Task: estimate the DFT-PBEsol result for the band of the rock of NH2 bonded to Si (mixed with the antisymmetric Si-N stretch of NH bonded to two Si; the 3rd highest in wavenumber of 3 such; one mode per cell) at the reacting site before the step N-H* + N-Hf(NH2)3* → (N)2Hf(NH2)2* + NH3 (earlier: HfCl4 binds at N-H and loses Cl as HCl, then NH3 replaces the grafted group's Cl with NH2, releasing HCl (three times)) on β-Si3N4(0001) surface terminated with 6.0 NH2 and 6.0 NH per nm² (supercell cross-section 1.5 nm²) (remark: not checked against measurements; less sure, as it couples to atoms that were held).
Answer: I_IR per cell (E ⊥ surface) 9.6 km/mol

Task: estimate the HSE06 on r2SCAN geometries result for a Zn atom (neighbours O at 1.94, 2.01, 2.08 and 2.10 Å; nearest metal Zn at 2.89 Å; 5.36 Å from the defect) at an O vacancy holding one H (charge 0; as H on metal; the missing O was bonded to 3 In; nearest metals In at 2.1 Å, In at 2.2 Å, In at 2.8 Å, In at 3.5 Å and Zn at 3.6 Å) in non-crystalline In-Zn oxide of metal composition In:Zn = 1:5 (remark: not checked against measurements; a learned potential made the glass; it may ionize in a larger cell; the isotropic part lacks core polarization; this form is never the stable one in HSE06).
Answer: A_iso(⁶⁷Zn) 11.9 MHz, ⁶⁷Zn HFC tensor principal value of least magnitude 11.2 MHz, zinc-67 principal hyperfine parameter A of intermediate magnitude 11.6 MHz and largest-magnitude principal value of the ⁶⁷Zn hyperfine tensor 12.8 MHz

Q: What does r2SCAN ΔSCF on r2SCAN+rVV10 geometries give for an F atom (bonded to C; one of 3 alike) of intact adsorbed CF3 on Ru(0001), with a full layer of H in fcc hollows (coverage 0.99 per nm²) (remark: its lab check passed, but had no case like this; at best metastable, as a reacted form is lower)?
A: The binding energy of the F 1s photoemission line (zero at the Fermi level, calibrated using one measured line) is 685.97 eV.

Task: estimate the r2SCAN-D4/SMD//B3LYP-D4 with no outer waters result for the aqueous-phase addition reaction [MoO4]²⁻ + C7H6O3 → [MoO3(C7H4O3)(H2O)]²⁻ (ligand, in any protonation state: salicylate) (remark: not checked against measurements, and ωB97M-V/SMD's mean absolute error on binding constants is 9.3 log units).
Answer: log K at 25 °C 0.5

Task: estimate the TASK result for V_O near the interfaces of a Hf0.5Zr0.5O2/SiO2 bilayer on Si(001) (0.1 Å into the amorphous SiO2 from interface 2, the first interface of SiO2 with Hf0.5Zr0.5O2, at a site bonded to 1 Hf + 1 Si + 1 Zr) (remark: one site in one model; not converged with the cell's size; the same calculation in HSE06 missed its lab check).
Answer: +2/+1 trap level above the silicon valence band edge 0.87 eV

Task: estimate the HISS result for a gallium atom occupying a magnesium lattice site (Ga_Mg) in MgO (net magnetization 1 μB (q = 0), 0 μB (q = -1)) (remark: one charge is never the lowest (negative U); such values missed their lab check).
Answer: relaxation energy in charge state 0, from the equilibrium geometry of charge state -1 1.59 eV, Huang–Rhys factor S for relaxation in charge state 0 from the geometry of charge state -1 23, effective vibrational quantum ħΩ at charge 0 along the generalized coordinate Q between charge states 0 and -1 65 meV, relaxation energy in charge state -1, from the equilibrium geometry of charge state 0 1.57 eV, Huang–Rhys factor S for relaxation in charge state -1 from the geometry of charge state 0 21 and effective vibrational quantum ħΩ at charge -1 along the generalized coordinate Q between charge states 0 and -1 69 meV

Q: What does optB86b-vdW on r2SCAN geometries give for Au on Al's site in Ti2AlC (space group P63/mmc) (remark: not checked against measurements)?
A: The solution energy of Au relative to bulk Au and bulk Al is 0.30 eV.

Q: What does PBE0-D3(BJ)//ωB97X-D3(BJ) give for the gas-phase silylation Cu(P(CH3)3)(acac) + Si2H6 → Cu(P(CH3)3)(SiH3) + SiH3OC(CH3)(CHC(CH3)(O)) (acac: acetylacetonate) (remark: not checked against measurements)?
A: The ΔH_rxn at 298 K is 47.7 kJ mol⁻¹.

Q: What does r2SCAN+rVV10 on rescaled r2SCAN geometries give for vacancy-trapped carbon in Au (space group Fm-3m) (C adjacent to 5 Au) (remark: not checked against measurements)?
A: The binding energy of interstitial carbon to the vacancy excluding ZPE (positive for attraction) is 0.19 eV and the trapping energy of interstitial carbon at the vacancy (positive if trapping is favourable, including r2SCAN zero-point energy) is 0.21 eV.

Q: What does harmonic transition-state theory on rev-vdW-DF2 give for the reaction H2* → 2 H* on Al/Rh-terminated RhAl(110) precovered with 3.0 N(CH3)2 per nm² (1.01 nm² cell) (remark: this method missed its lab check on clean surfaces' barriers)?
A: The log10 of the reverse reaction rate per site in s⁻¹ at unit coverages and 300 °C is 6.1 and the decadic logarithm of the reactive sticking coefficient at 300 °C in the absence of blocking by the layer is -0.1.

Q: What does r2SCAN-D4//ωB97X-D3(BJ) give for the reaction of WBr4Cl with HCl to form WBr3Cl2 and HBr in the gas phase (remark: the same calculation in ωB97M-V missed its lab check on transition metals' reaction enthalpies; strong spin-orbit coupling is left out)?
A: The ΔH_rxn at 298 K is 1.1 kJ mol⁻¹.

Task: estimate the RPBE//r2SCAN+rVV10 result for the removal of one surface atom as RuO4(g) on initially clean RuAl(110) after adsorption of 12.0 O atoms per nm² (1.00 nm^2 surface supercell) (remark: not checked against measurements; a rebuilt layer, which a real surface needn't reach; an upper bound; r2SCAN+rVV10's magnetism here may be an artefact).
Answer: removal energy of the most easily removed site found, with surface species providing any ligands 16.61 eV

Q: What does r2SCAN molecular dynamics give for the Si primary knock-on atom (PKA) in Si2N2O (in sinoite (c < b < a), an atom bonded to 3 N and 1 O in a 200-atom cell at 0 K, recoiling about 3° off a bond toward the bonded neighbour, 3° off-bond, 97° from the c axis, 0.1 Å from the O atom 1.6 Å ahead, one 32.6 eV recoil event)?
A: The elapsed time t at peak PE is 62.4 fs, the distance of the primary knock-on atom (PKA) from its initial position when the potential energy is highest is 0.07 angstrom, the shortest N-N interatomic distance in the supercell during the trajectory is 2.50 angstrom, the minimum N–O distance reached in the cell is 1.32 angstrom, the minimum N–Si distance reached in the cell is 1.46 angstrom and the shortest O-O interatomic distance in the supercell during the trajectory is 2.22 angstrom.

Q: What does RPBE ΔSCF on r2SCAN+rVV10 geometries give for a surface Cu atom (bonded to 9 Cu, and to Cl and Al of the adsorbate; 0.1 Å above the adsorbate-free surface's top heavy atom; one of 2 alike) beside intact adsorbed AlMeCl2 on Cu(111) (clean surface) (at a coverage of 1.14/nm²) (remark: its lab check passed, but had no case like this)?
A: The binding energy of the Cu 2p3/2 photoemission line (zero at the Fermi level, calibrated using one measured line) is 932.70 eV and the ΔE_B(Cu 2p3/2) relative to the substrate line is -0.11 eV.

Q: What does PBE0-D3(BJ) on r2SCAN+rVV10 geometries give for the reaction W-O + NH3 → W-NH2 + H-O of one molecule with one W-O bond in WO3 in non-crystalline form (a single 1.83 Å bond, picked for its low product energy, between the attacked W (bound to 6 O) and the leaving O (bound to 2 W, bond angle 112°)) (remark: barely checked against measurements; a learned potential made the glass; other bonds change too; its cells are open ones, with large voids; probably about 0.2 eV too low, to judge by coupled cluster on molecules; the search is unsure in glasses with a metal; the attacked bond doesn't fully break)?
A: The energy of the transition state with respect to the separated reactants (free molecule and glass) is 0.26 eV and the E_act with respect to the molecule's most favorable state next to the bond is 1.28 eV.

Task: estimate the ωB97M-V/C-PCM//B3LYP-D4 result for the breaking of the Ge-Si bond in a cluster model of SiGe, Ge(SiH3)(OH)2-SiH3, on reaction with HF in the aqueous phase (explicit solvation by 4 extra waters, 1 molar etchant, direct channel, not via an adduct) (remark: this method missed its lab check; the change with temperature is unreliable; ωB97M-V's barriers for Ge and SiGe are far above those from measured etch rates).
Answer: common logarithm of the transition-state theory (TST) rate per bond per second in 1 molar etchant at 80 °C -11.7

Q: What does DFT-PBEsol give for Pt2 cluster adsorbed on clean InP(110) (putative ground state, reactive adsorption included) (remark: the same calculation in r2SCAN+rVV10 missed its lab check; may include a change of the surface itself; an atom lies within the surface; it reacts with the surface, and a lower structure may well be missing)?
A: The energy per atom relative to the bulk metal is 0.16 eV.

Q: What does DFT-PBEsol give for the band of the in-plane vibration of H bonded to three Ir (the lower in wavenumber of 2 such; one mode per cell) at the reacting site after the step Ru(EtCp)2 → C14H17Ru* + H* (Ru(EtCp)2 dissociates at a C-H bond of an ethyl's CH3) on Ir(111) (clean) (supercell cross-section 1.0 nm²) (remark: such values missed their lab check in r2SCAN+rVV10; the product may have lower forms)?
A: The ω_harm is 668 cm^-1.

Q: What does DFT-HSE06 give for the magnesium-beryllium pair (Mg_Si–Be_Si) in 4H-SiC (both defect sites at hexagonal (h) Si positions, net magnetization 1 μB in charge state -1 and 0 μB in charge state -2, with charge state -2 in a metastable structure) (remark: the spin is unsure; such values missed their lab check)?
A: The emission FWHM at 0 K for electron capture in charge state -1 is 0.42 eV and the PL band width W(0 K) for hole capture by the -2 state is 0.35 eV.

Q: What does DFT-r2SCAN give for ZrN (space group Fm-3m) (uniaxial tension along [111] superimposed on a constant hydrostatic pressure of 4 GPa, other stress components relaxed, stress and strain relative to the hydrostatic state)?
A: The frequency of the softest non-translational phonon mode in a small supercell under 15% tensile strain (negative values denote imaginary modes) is 2.72 THz and the frequency of the softest non-translational phonon mode in a small supercell under 20% tensile strain (negative values denote imaginary modes) is 0.90 THz.

Q: What does PBEsol on r2SCAN geometries give for Si on Ta's site in amorphous Ta40W35Si25 (mean over sites) (remark: not checked against measurements; a learned potential made the glass; only 2 sites gave a value)?
A: The substitution energy relative to bulk Si and bulk Ta is 0.65 eV.

Q: What does RPBE//rev-vdW-DF2 give for CH2CH2I adsorbed on CO-precovered Mo(110) with 10.7 CO per nm² (cell cross-section 1.12 nm^2) (remark: the same calculation in rev-vdW-DF2 missed its lab check on clean surfaces; an adsorbed state may be short-lived)?
A: The change in adsorbate binding energy from the clean surface (positive = weakened, negative = strengthened) is 3.01 eV.

Q: What does r2SCAN-D4//rev-vdW-DF2 give for gaseous ZnC7H14O2 in the saturated vapor over solid Zn4(C5H9O2)4(Et)4 (C5H9O2 has SMILES [O-]CC1CCCO1) (molecular crystal, space group I41/a, Z = 2 in the primitive cell) (remark: the same calculation in rev-vdW-DF2 missed its lab check on differences between like compounds; melting and decomposition are ignored; this method overstates metal-organics' vapor pressures, on average over tenfold)?
A: The gas-phase mole fraction at the 1 Torr saturation temperature is 0.087.

Task: estimate the DFT-r2SCAN result for a Ge dangling bond (backed by two Si and one Ge) near the interface of SiO2 on relaxed Si0.5Ge0.5(001) (0.5 Å into the Si0.5Ge0.5 from interface 2, total charge 0, reaction: Ge-H + HF → Ge-F + H2) (remark: one path at one site in one model; the products have a lower arrangement; not checked against measurements).
Answer: reverse barrier 1.04 eV and reaction energy, ΔE 0.41 eV

Q: What does r2SCAN+rVV10 on rescaled r2SCAN geometries give for vacancy-trapped sulfur in Ta (space group P4_2/mnm) (minimum-energy site among the crystallographically distinct Ta positions) (remark: not checked against measurements; includes the vacancy's move to another kind of site)?
A: The log₁₀ c_v for 50% S trapping at 100 °C (c_v in vacancies per host atom) is -45.0, the log₁₀ c_v for 50% S trapping at 400 °C (c_v in vacancies per host atom) is -25.2 and the log₁₀ c_v for 50% S trapping at 800 °C (c_v in vacancies per host atom) is -16.0.

Task: estimate the HISS result for an O vacancy with added N near the interface of amorphous SiO2 on amorphous InGaZnO4 (5.6 Å into the amorphous SiO2 from interface 1) (remark: one site in one model; includes a wider rearrangement of the stack; an unsure charge correction; the same calculation in HSE06 missed its lab check).
Answer: (+3/+2) charge transition level above the VBM of amorphous InGaZnO4 1.59 eV

Q: What does r2SCAN on r2SCAN+rVV10 geometries give for a free-standing (001) slab of antipolar orthorhombic (Pbca) Hf0.5Zr0.5O2 with 6 cation layers (hkl for a, b, c = 10.0, 5.2, 5.1 Å, Hf and Zr on alternating planes, no adsorbates, 2 Gd_Hf and 1 V_O in each 53 Å² surface cell, dopants in the first subsurface cation layer) (remark: not checked against measurements; includes a lasting rearrangement of the host)?
A: The solution energy E_sol referenced to C-type Gd2O3 and monoclinic HfO2 is -0.334 eV per Gd and the doping-induced change in the vacuum level difference (dopant-side surface minus opposite surface) is 1.13 eV.

Task: estimate the PBE0-D3(BJ)//ωB97X-D3(BJ) result for the gas-phase dissociative electron attachment e⁻ + SnF(hmds) → Sn(hmds) + F⁻ (hmds: bis(trimethylsilyl)amido) (remark: not checked against measurements).
Answer: thermochemical threshold E_th(0 K) 1.89 eV

Q: What does DFT-HSE06 give for vacant Ga site near the interface of pseudomorphic Al0.25Ga0.75N on GaN(0001) (GaN (0001) Ga-face against Al0.25Ga0.75N, interface 1, 6.2 Å into GaN, site bonded to 4 N) (remark: one site in one model; this method missed its lab check)?
A: The (0/-1) charge transition level above the VBM of GaN is 1.39 eV, the depth of the (0/-1) level below the GaN conduction band minimum is 1.82 eV, the (0/-1) charge transition level above the VBM of Al0.25Ga0.75N is 1.66 eV, the depth of the (0/-1) level below the Al0.25Ga0.75N conduction band minimum is 2.05 eV, the (-1/-2) charge transition level above the VBM of GaN is 1.82 eV and the depth of the (-1/-2) level below the GaN conduction band minimum is 1.40 eV.

Q: What does DD-RSH-CAM give for a silver atom occupying a silicon lattice site (Ag_Si) in Si2CN4 (space group Aea2)?
A: The PL band width W(300 K) for hole capture by the -3 state is 0.67 eV.

Q: What does r2SCAN on HSE06 geometries give for the hafnium-carbon pair (Hf_Zr–C_O) in monoclinic ZrO2 (space group P2_1/c) (charge -1, spin 1/2, on the O site with 4 Zr at a mean 2.21 Å, about C1 symmetry, nucleus: Hf with 6 O at 2.08 to 2.25 Å and 1 C at 2.23 Å, part of the defect, 2.23 Å from the atom with the most spin) (remark: this charge is never the stable one)?
A: The Voronoi atomic spin population ρ is -0.004 electrons.

Task: estimate the DFT-r2SCAN result for a suspended (100)-oriented film, 1.06 nm in thickness, of TiN (space group Fm-3m) (thickness: 5 atomic layers, top-side adsorbate: ordered O at 5.6 atoms/nm², temperature: 300 K, transport direction: [001]) (remark: not checked against measurements; partly reconstructed from the ideal cut).
Answer: Sharvin conductance per width G_Sh/W at a Fermi-level offset of -0.2 eV 11.0 G₀/nm, Sharvin conductance per width G_Sh/W at a Fermi-level offset of -0.1 eV 11.2 G₀/nm, Sharvin conductance per width G_Sh/W at a Fermi-level offset of +0.1 eV 12.6 G₀/nm and Sharvin conductance per width G_Sh/W at a Fermi-level offset of +0.2 eV 13.7 G₀/nm